{"compound": "C2 Hf1 Ta1 V1", "space_group": "C2, #5", "method": "DFT-LDA", "remark": "doubtful: it includes the strain energy of another functional's geometry", "mixing energy relative to HfV2C2 and HfTa2C2 in the Immm structure [meV atom⁻¹]": 41.13}